First-principles data

| crystal | space group | functional | remark | net magnetic moment [μB per atom] |
|---|---|---|---|---|
| FeOsSi2 | Fm-3m | r2SCAN meta-GGA | - | 0.00 |
| tetragonal NbOTe | P4/nmm, no. 129 | r²SCAN+rVV10 | - | 0.00 |
| W5Si3 | I4/mcm | DFT (PBE) | - | 0.00 |
| LiNiAc2O6 | Fm-3m | r2SCAN meta-GGA | - | 0.10 |
| monoclinic Zr4Ta2C5 | C2/m, no. 12 | r2SCAN meta-GGA | - | 0.00 |
| orthorhombic titanium(III) oxide chloride | Pmmn, no. 59 | r²SCAN+U | - | 0.00 |
| triclinic Mn2(BO3)(CO3) | P1, no. 1 | r2SCAN meta-GGA | - | 0.00 |
| ZrTiTaB6 | P63/mmc | r2SCAN meta-GGA | - | 0.00 |
| trigonal KNa5O3 | P-3m1, no. 164 | r2SCAN meta-GGA | - | 0.00 |
| tetragonal ordered In0.5Al0.5S | I4/mcm, no. 140 | r2SCAN meta-GGA | - | 0.00 |
| Na2CuAs | Cmcm | DFT (PBE) | - | 0.00 |
| trigonal barium copper tin sulfide | P3_121, no. 152 | r2SCAN meta-GGA | - | 0.00 |
| monoclinic TlMn3O6 | Cm, no. 8 | r²SCAN+rVV10 | - | 0.00 |
| monoclinic Nb9Se | P2_1/m, no. 11 | r2SCAN meta-GGA | - | 0.00 |
| trigonal Rh2GeTe2 | P-3m1, no. 164 | r²SCAN+rVV10 | - | 0.00 |
| tetragonal Eu2Ta5O9 | P4/mmm, no. 123 | r2SCAN meta-GGA | the magnetic order is undecided | 0.86 |
| tetragonal BaAgSeF | P4/nmm, no. 129 | r²SCAN+rVV10 | - | 0.00 |
| PdSe2I2Br4 | P-1 | r²SCAN+rVV10 | - | 0.00 |
| Li4Cr3O8 | C2 | r²SCAN+U | - | 0.40 |
| tetragonal Sc4SiTe2 | I4/mcm, no. 140 | DFT (PBE) | - | 0.25 |
| Y2NCl3 | C2/c | HSE06 hybrid DFT | - | 0.00 |
| Cu2Fe2S3 | Cmcm | r²SCAN+rVV10 | - | 0.00 |
| rhombohedral TaCo3 | R-3m, no. 166 | r2SCAN meta-GGA | - | 0.47 |
| tetragonal TlBiF4 | I4_1/amd, no. 141 | optB86b-vdW | - | 0.00 |
| ZrTa2Te6 | P-31m | r²SCAN+D4 | - | 0.00 |
| hexagonal LaCuAs | P6_3/mmc, no. 194 | r2SCAN meta-GGA | - | 0.00 |
| orthorhombic K2NaAlH5 | Pmm2, no. 25 | r2SCAN meta-GGA | - | 0.00 |
| Li2GeO3 | Cmc21 | r²SCAN0 | - | 0.00 |
| cubic IrBe3 | Pm-3n, no. 223 | DFT (PBE) | - | 0.00 |
| hexagonal LaZnTl | P6_3mc, no. 186 | DFT (PBE) | - | 0.00 |
| orthorhombic SrGe2S5 | Fdd2, no. 43 | r2SCAN meta-GGA | - | 0.00 |
| TlAg3O3 | R-3c | r2SCAN meta-GGA | - | 0.00 |